Calculated properties

At the rVV10 level, a two-dimensional (2D) nanosheet of Hf2Ti2VSe10 [C2/m, #12] (2 layers) shows a cleavage energy of 0.4 J/m2. According to DFT (LDA), a two-dimensional (2D) nanosheet of NiTeS [P3m1, #156] (1 layer) has a cleavage energy of 0.8 J/m2. According to MACE-MPA-0+D3(BJ) (machine-learned potential), a two-dimensional (2D) nanosheet of Bi2SSe2 [R3m, #160] (2 layers) has a cleavage energy of 0.4 J/m2. According to r2SCAN+D3(BJ), a two-dimensional (2D) nanosheet of MgVI4 [P2/m, #10] (1 layer) has a cleavage energy of 0.2 J/m2. According to PET-OMAD-S+D3(BJ) (machine-learned potential), a sheet of Y2CBr2 [R-3m] (2 layers) has a cleavage energy of 0.5 J/m2. At the rev-vdW-DF2 level, a two-dimensional (2D) nanosheet of tungsten ditelluride [P-6m2, #187] (1 layer) shows a cleavage energy of 0.3 J/m2. At the rVV10 level, a two-dimensional (2D) nanosheet of zinc telluride [R-3m, #166] (2 layers) shows a cleavage energy of 0.4 J/m2. According to r2SCAN+D3(BJ), a two-dimensional (2D) nanosheet of HfPt2Se3Te3 [Cm, #8] (1 layer) has a cleavage energy of 0.4 J/m2. According to r2SCAN+D3(BJ)+SOC, a two-dimensional (2D) nanosheet of InBiS [C2/m, #12] (5 layers) has a cleavage energy of 0.4 J/m2. According to rVV10, a two-dimensional (2D) nanosheet of tin monoxide [Pca21, #29] (2 layers) has a cleavage energy of 0.4 J/m2. According to optPBE-vdW, a sheet of InAlS3 [C2/m] (1 layer) has a cleavage energy of 0.3 J/m2. At the rVV10 level, a two-dimensional (2D) nanosheet of SbGaTe3 [P21/m, #11] (2 layers) shows a cleavage energy of 0.4 J/m2.